Simulation summary

gaseous Mo(NH2)2, name: diamidomolybdenum by binary-encounter-Bethe (BEB) theory on G0W0 levels//ωB97X-D3(BJ) (remark: not checked against measurements) → total electron-impact ionization cross section at the peak 12.7 Å², electron energy at the ionization cross section maximum 68 eV
otherwise H-passivated Si(001)-(2×1) surface, gain peak (mostly the umbrella of CH3 bonded to Si) in the infrared difference spectrum (after less before, reacting groups only, field normal to the surface, 20 cm-1 line width) of the step SiH3CH3(g) → SiH3* + CH3* (at the two atoms of one dimer (bare Si and bare Si)), 2.4 nm² cell by r²SCAN+rVV10 (remark: not checked against measurements; the product may have lower forms) → IR intensity increase ΔI per cell, as one line of the same peak height 5.5 km/mol
initially bare amorphous InGaZnO4, then modified (added HF: 6.0 per nm²), recoil ejection of F from the surface, kick along the outward normal to the F atom, which has 1 F-Zn and 1 F-In bonds to the surface and lies 0.38 Å below the highest atom, 1.16 nm² cell at 0 K, one trajectory after a recoil of 6.129 eV by r²SCAN molecular dynamics (remark: the fragment may still share charge with the slab where its flight was stopped; a learned potential made the glass) → magnetization integrated over the atomic spheres of the F at 6.98 fs 0.00 Bohr magnetons, magnetization integrated over the atomic spheres of the F at 14.68 fs 0.00 Bohr magnetons, magnetization integrated over the atomic spheres of the F at 21.92 fs 0.00 Bohr magnetons, magnetization integrated over the atomic spheres of the F at 30.92 fs 0.00 Bohr magnetons, magnetization integrated over the atomic spheres of the F at 41.42 fs 0.23 Bohr magnetons, magnetization integrated over the atomic spheres of the F at 53.42 fs 0.33 Bohr magnetons
MgZnO₂ in space group Pmc2₁ with 3.12% Sb substitution on the Mg sublattice, 6.6×10²⁰ cm⁻³, ordered alloy, periodic array of neutral dopants, at the undoped r2SCAN lattice, no spin-orbit coupling by r2SCAN (remark: not checked against measurements) → rms electron–impurity matrix element times supercell volume at momentum transfer 0.56 Å⁻¹, 0.78 eV from the band edge 230 eV Å³
amorphous Ga-Zn oxide (Ga:Zn = 1:1), O atom (bonded to 2 Ga and 1 Zn; 3.98 Å from the defect) at interstitial H (charge +1; as a hydroxyl; nearest metals Ga at 2.4 Å, Ga at 2.5 Å, Zn at 2.8 Å, Zn at 2.8 Å and Ga at 3.0 Å) by r2SCAN (remark: such values missed their lab check; a learned potential made the glass) → C_Q(¹⁷O) 5.21 MHz, electric-field-gradient (EFG) asymmetry η 0.39
AlN₂Ti (space group I4₁/amd), I trapped at a vacancy of Ti, I next to 6 N and 3 Ti, one Al atom moved from its own site to a site of Ti, including the vacancy's formation, I taken from I2 gas, removed Ti referred to the pure element by r²SCAN+rVV10 on rescaled r²SCAN geometries (remark: not checked against measurements) → energy of solution ΔE_sol (ZPE not included) 12.47 eV, solution energy including r2SCAN zero-point energy 12.50 eV
interstitial C at the Σ5 (210)[001] symmetric tilt grain boundary in fcc Cu, one C atom per 0.14 nm² of boundary, pulled along its normal at 0 K with the lateral lattice held, 30-site bicrystal 3.6 Å across at its narrowest with boundaries 12 Å apart, strain counted from the clean bicrystal's length by r2SCAN (remark: not fully relaxed) → distance from the center of the largest void to the nearest nucleus at 24% strain 2.4 Å, maximum relative lateral slip of neighbor atoms at 24% strain 1.9 Å
clean GaN(101̄0) surface, ordered monolayer of the sulfonic acid C4H10O3S (R-SO3H → RSO3* + H*, R = butyl, H* on a surface anion), 3.04 molecules per nm², 1 per cell by optB88-vdW on rev-vdW-DF2 geometries (remark: this kind of calculation missed its lab check; such changes were mostly too negative) → surface-dipole contribution to the work function change on coating (vacuum-level step, no band bending) -0.22 eV
AlN, osmium replacing aluminum, net spin 3 μB at charge -2 and 2 μB at charge -3 by HSE06 (remark: such values missed their lab check) → Franck–Condon shift dFC in charge state -2, from the geometry of charge state -3 0.90 eV, Huang–Rhys factor for lattice relaxation after the charge-state change -3 → -2, evaluated in charge state -2 38, effective phonon frequency ħΩ for charge state -2 in the -2/-3 configuration coordinate diagram 20 meV, Franck–Condon shift dFC in charge state -3, from the geometry of charge state -2 0.95 eV, Huang–Rhys factor for lattice relaxation after the charge-state change -2 → -3, evaluated in charge state -3 33, effective phonon frequency ħΩ for charge state -3 in the -2/-3 configuration coordinate diagram 24 meV
corundum (Al₂O₃), chlorine replacing oxygen adjacent to lanthanum replacing aluminum, charge +1 by r2SCAN (remark: such values missed their lab check) → average change in oxygen 1s binding energy from its perfect-crystal value for 2 atoms 2.2 Å from the defect center (initial-state approximation) 0.10 eV, average change in oxygen 1s binding energy from its perfect-crystal value for 2 atoms 2.3 Å from the defect center (initial-state approximation) -0.04 eV, defect-induced change in the 1s binding energy of one oxygen atom 2.7 Å from the center of the defect (initial-state model, relative to the perfect crystal) 0.55 eV, defect-induced change in the 1s binding energy of one oxygen atom 3.2 Å from the center of the defect (initial-state model, relative to the perfect crystal) 0.03 eV, defect-induced change in the 1s binding energy of one oxygen atom 3.3 Å from the center of the defect (initial-state model, relative to the perfect crystal) 0.77 eV, average change in oxygen 1s binding energy from its perfect-crystal value for 2 atoms 3.5 Å from the defect center (initial-state approximation) 0.33 eV
clean RuAl(110), surface Ru atom (bonded to 6 Al and 4 Ru, and to 2 C of the adsorbate; 0.2 Å above the adsorbate-free surface's top heavy atom; one of 2 alike) beside intact adsorbed phenol, coverage 1.00 per nm² by RPBE ΔSCF on r²SCAN+rVV10 geometries (remark: its lab check passed, but had no case like this) → Ru 3d5/2 chemical shift referenced to the substrate's own Ru 3d5/2 line 0.21 eV
SiH₃CH₃* → SiH₂CH₃* + H* over Si-terminated NiSi₂(111) in the presence of 1.7 PF₃ per nm², 1.15 nm² cell by RPBE//rev-vdW-DF2 (remark: an adsorbed state may be short-lived) → reverse reaction barrier with respect to separately adsorbed products 1.80 eV
the reaction CH3CH2I* → C2H5* + I* on Ru(0001) precovered with 9.8 CO per nm², 1.02 nm² cell by optB88-vdW//rev-vdW-DF2 (remark: the same calculation in rev-vdW-DF2 missed its lab check on clean surfaces' barriers; any barrier to entering the layer is left out) → transition-state energy relative to the gas-phase reactant -0.66 eV
TaCl5 adsorbed on bare Ti(0001), coverage 0.84 per nm², intact by r²SCAN+rVV10 (remark: the slab's magnetism is unchecked; the slab's magnetism is probably much exaggerated; at best metastable, as a reacted form is lower in r2SCAN+rVV10) → distortion energy of the surface on adsorption 0.52 eV, deformation energy of the adsorbate 3.42 eV, interaction energy between the distorted adsorbate and distorted surface -9.86 eV, nonlocal dispersion contribution to the adsorption energy -0.76 eV, ΔZPE of adsorption 0.00 eV, highest-frequency harmonic mode of the adsorbate 326 cm-1
hydroxylated m-ZrO₂(1̄11) slab carrying 4.5 bridging OH groups per square nanometre, reaction O-H* + Zr(MeCp)2Me(OMe) → O-Zr(MeCp)2(OMe)* + CH4 (first ligand exchange), 1.33 nm² cell by r²SCAN+rVV10 → new Zr-O bond length in the product 1.91 Å
a single Cu adatom on two layers of pseudomorphic Cu on Pt(111) by PBEsol (remark: it's partly embedded in the top layer; the added element's arrangement is assumed) → d_min(adatom–Cu) at the lowest-energy adsorption site 2.29 Å, elevation above the unadsorbed surface's outermost atom at the energetically lowest site 0.82 Å, atoms-in-molecules (AIM) charge at the lowest-energy site -0.05 e, abs(μ_spin) on the adatom (Hirshfeld, lowest site) 0.00 Bohr magnetons
polar o-HfO₂ with 12.5% of the cations replaced by Ti, clamped to the polar phase's (001) plane at +2% biaxial strain, in its own lowest orientation, one quasi-random Hf28Ti4O64 cell by HSE06 on r²SCAN+rVV10 geometries (remark: not checked against measurements) → computed band-gap energy (counting any defect levels) 4.65 eV
monoclinic HfO₂, indium replacing hafnium adjacent to lutetium replacing hafnium, net spin 0 μB at charge 0 and 1 μB at charge -1 by r2SCAN (remark: one charge is never the lowest (negative U); one vibration describes it poorly; such barriers missed their lab check, and real ones can be far lower) → classical thermal barrier for electron capture from the 1D configuration-coordinate model, starting charge state 0 0.00 eV
W (space group Im3̄m), Y on W's site at the ⟨100⟩ edge dislocation, Burgers vector ⟨100⟩, line along ⟨011⟩, glide plane (011), one defect per 8.9 Å of line by PBEsol (remark: the same calculation in r2SCAN missed its lab check) → defect–dislocation interaction energy, with attraction counted as positive 2.92 eV
a-SiO₂ with 4.1 OH/nm², etch step (*O)2Si(OH)2 + HF(g) → (*O)2SiF(OH) + H2O(g) (HF replacing OH), at a site where one Si atom starts bonded to O at 1.60, O at 1.63, O at 1.64, O at 1.64 Å, 1.45 nm² cell by transition-state theory on rev-vdW-DF2//r²SCAN+rVV10 (remark: r2SCAN+rVV10 missed its lab check on barriers; one patch of a glass that a learned potential made; one site of one small amorphous model; the surface is metastable, as it has a lower form) → log10 of the unimolecular rate constant in s⁻¹ at 25 °C, adsorbed state to transition state -3.8, log10 of the unimolecular rate constant in s⁻¹ at 250 °C, adsorbed state to transition state 3.0, log10 of the unimolecular rate constant in s⁻¹ at 600 °C, adsorbed state to transition state 6.6
HfO₄Si (space group I4₁/amd), cobalt replacing hafnium, charge -3, spin 1, about C2v symmetry, nucleus: Co with 6 O at 2.15 to 2.28 Å, part of the defect and with the most spin by PBEsol on HSE06 geometries → Voronoi atomic spin population ρ 1.988 electrons
BPSG dielectric containing three boron and two phosphorus atoms per 14 silicon atoms (represented by Si₂₈B₆P₄O₇₅), reaction P-O + HCl → P-Cl + H-O of one molecule with one P-O bond, at one 1.56 Å bond picked for a low transition state, with the attacked P bonded to 4 O, and the leaving O to 1 P and 1 Si at an angle of 134° to the bond, before the molecule comes by r²SCAN+rVV10 (remark: the glass is a bond-switching model) → q_Bader(attacked P) 3.76 e, Bader charge on the leaving O atom -1.60 e
Al(CH₃)₂Cl* → Al(CH₃)₂* + Cl* over the clean Al-terminated D023-ZrAl₃(110) surface by rev-vdW-DF2 → aluminum-chlorine distance in the activated complex (bond being broken) 3.08 Å, modulus of the imaginary harmonic frequency of the transition structure on a rigid slab 62 cm-1, net Bader charge on the adsorbate in the activated complex -1.25 e, ZPE correction to the forward barrier -0.01 eV
F at an interstitial site in amorphous Ga-Zn oxide (Ga:Zn = 1:2 at. ratio), at a site where it rests at charge -1 as a fluoride ion, with F bonded to Zn at 2.06 Å, Zn at 2.12 Å, Zn at 2.12 Å, Fermi level at the conduction band minimum, against ½F2 by HSE06 (remark: a learned potential made the glass; not checked against measurements; one site in one model) → E_form, charge state -1 -3.68 eV
La-doped monoclinic HfO₂ (P21/c) with 12.5% of the cation sites substituted and charge-compensating vacancies on 3.12% of the O sites, the dopants filling adjacent cation planes one after another, normal to the a axis of the polar phase, stress-free, Hf28La4O62 cell by LDA (remark: not checked against measurements) → relative energy (polar Pca2_1 phase = 0) -22.3 meV per formula unit
β-Ga2O3 (space group C2/m), C on O's site next to S on O's site, charge +1, spin 1/2, on the O site with 3 Ga at a mean 1.91 Å and the O site with 3 Ga at a mean 1.91 Å, about C1 symmetry, nucleus: O with 3 Ga at 1.84 to 1.92 Å, 2.9 Å from the atom with the most spin by DD-PBE0 on HSE06 geometries (remark: this charge is never the stable one) → isotropic hyperfine interaction with the oxygen-17 nucleus -13.4 MHz, A_dip(¹⁷O) (A∥ = A_iso + 2A_dip) -4.90 MHz, CQ(¹⁷O) 6.59 MHz, Voronoi atomic spin population ρ 0.028 electrons
Mo (space group Im3̄m), randomly placed Zr atoms on Mo sites, 3.0 per 100 lattice sites by PBEsol → electronic density of states at the Fermi energy, N(EF) 0.53 states/(eV atom)
lone Os ad-atom directly on TaC(100), with no layer in between by r²SCAN+rVV10 → d_min(adatom–C) at the lowest-energy adsorption site 1.86 Å, elevation above the unadsorbed surface's outermost atom at the energetically lowest site 1.66 Å, atoms-in-molecules (AIM) charge at the lowest-energy site -0.56 e, abs(μ_spin) on the adatom (Hirshfeld, lowest site) 0.00 Bohr magnetons
I-covered Nb(110) at a coverage of 13.0 I atoms/nm², starting from the clean surface, removal of one surface atom as NbI2(g), 0.92 nm² cell by RPBE//r²SCAN+rVV10 (remark: not checked against measurements; a rebuilt layer, which a real surface needn't reach; an upper bound) → removal energy of the most easily removed site found, with surface species providing any ligands 2.28 eV
half-SH, half-H terminated Ge(100)-(2×1) surface (one of each per dimer, every SH on the same side of the row), etch step (*Ge)2(*GeH)Ge(SH) + H2O(g) + H2O(g) → (*Ge)(*GeH)Ge(OH)(SH) + *GeH + H2O(g) (H2O breaking the Ge-Ge back bond, with a second H2O as the proton's relay), at a site where one Ge atom starts bonded to S at 2.26, Ge at 2.45, Ge at 2.46, Ge at 2.50 Å, 1.28 nm² cell by transition-state theory on rev-vdW-DF2//r²SCAN+rVV10 (remark: r2SCAN+rVV10 missed its lab check on barriers) → log10 of the unimolecular rate constant in s⁻¹ at 25 °C, adsorbed state to transition state -18.4, log10 of the unimolecular rate constant in s⁻¹ at 250 °C, adsorbed state to transition state -5.6, log10 of the unimolecular rate constant in s⁻¹ at 600 °C, adsorbed state to transition state 1.1
reaction Rh(acac)(cod)* → Rh(cod)* + acac* on Rh(111) precovered with 4.5 C2H5 per nm², 1.57 nm² cell, acac: acetylacetonate, cod: 1,5-cyclooctadiene by RPBE//rev-vdW-DF2 (remark: the barrier may be too high, as the path starts above the reactants' lowest state) → transition-state energy relative to the gas-phase reactant 5.44 eV
AlNi (space group Pm3̄m), kink in the step along [1-11] on the (110) surface, unreconstructed, from the vicinal (6 5 -2) and (10 7 -2) surfaces with kinks 8.3 and 11.6 Å apart and terraces 7.7 and 8.5 Å wide, mean of its four sorts of kink by r²SCAN+rVV10 on rescaled PBEsol geometries (remark: this method missed its lab check; not converged with the slab's thickness or the k-mesh; negative in at least one functional, perhaps from numerical error or the kinks' interaction) → formation energy per kink 308 meV